With r²SCAN, we obtain for ZnCa2Si [Amm2, orthorhombic] a bulk modulus of 45 GPa.

With r²SCAN, we obtain for Pt5Ti4Mg [P4/mmm, tetragonal] a bulk modulus of 190 GPa.

With r2SCAN+rVV10, we obtain for Bi3Au2Ba2 [C2/m, monoclinic] a bulk modulus of 50 GPa.

Calculations on PtRh3V12 [Pmmm, orthorhombic] with r²SCAN yield a bulk modulus of 235 GPa.

Calculations on AlTa3P6O24 [R3, rhombohedral] with r²SCAN yield a bulk modulus of 92 GPa.

Calculations on Zr2Fe2Ir2GaAl [P-4m2] with r²SCAN yield a bulk modulus of 172 GPa.

Calculations on HfNbB2 [Amm2] with r²SCAN yield a bulk modulus of 233 GPa.

With r²SCAN, we obtain for C14 Laves phase Re2Zr a bulk modulus of 267 GPa.

With r2SCAN+rVV10, we obtain for Tl3YBi2S6 [C2/m] a bulk modulus of 50 GPa.

With r2SCAN+rVV10, we obtain for ordered CrSe0.5S1.5 [P3m1, trigonal] a bulk modulus of 41 GPa.

Calculations on Bi2YO4I [P4/mmm, tetragonal] with r²SCAN yield a bulk modulus of 73 GPa.

Calculations on AuLaO [R-3m, rhombohedral] with r²SCAN yield a bulk modulus of 86 GPa.

With r2SCAN+rVV10, we obtain for C26H34Ag2N10O6 [P-1, triclinic] a bulk modulus of 18 GPa.

Calculations on MgIr2Sn2 [Pmmn] with r²SCAN yield a bulk modulus of 140 GPa.

Calculations on SnTiF6 [Fm-3m, cubic] with r²SCAN yield a bulk modulus of 56 GPa.

With r²SCAN, we obtain for ZnNb2Ta [P4mm, tetragonal] a bulk modulus of 169 GPa.

Calculations on C8H12FNO4S [P-1, triclinic] with r2SCAN+rVV10 yield a bulk modulus of 14 GPa.

Calculations on ZnRu5Si4 [P4/mmm, tetragonal] with r²SCAN yield a bulk modulus of 246 GPa.

Calculations on SnN2S2 [C2/m, monoclinic] with r2SCAN+rVV10 yield a bulk modulus of 20 GPa.

With r2SCAN+rVV10, we obtain for C8H12N6NiO6 [P21/c, monoclinic] a bulk modulus of 23 GPa.

With r2SCAN+U, we obtain for V3HfO9 [Cc, monoclinic] a bulk modulus of 37 GPa.

With r²SCAN, we obtain for AlPtHf [P-62c, hexagonal] a bulk modulus of 175 GPa.

With r²SCAN, we obtain for SnNbSb [Fmmm, orthorhombic] a bulk modulus of 113 GPa.

Calculations on Zn2Mn [I41/amd, tetragonal] with r²SCAN yield a bulk modulus of 88 GPa.

With r2SCAN+rVV10, we obtain for YVSe4 [P-1] a bulk modulus of 20 GPa.

Calculations on FeNi4 [I4/m] with r²SCAN yield a bulk modulus of 210 GPa.

Calculations on ScYAs [I4/mmm, tetragonal] with r²SCAN yield a bulk modulus of 80 GPa.

With r²SCAN, we obtain for RhIr4 [R-3m] a bulk modulus of 360 GPa.

Calculations on Pd5Au4Zn [P4/mmm] with r²SCAN yield a bulk modulus of 166 GPa.

Calculations on NbAuZn [P4/nmm] with r²SCAN yield a bulk modulus of 150 GPa.

Calculations on MgGaAlSe4 [I-4] with r2SCAN+rVV10 yield a bulk modulus of 41 GPa.

Calculations on Y2Pt5Au [Pbam] with r²SCAN yield a bulk modulus of 176 GPa.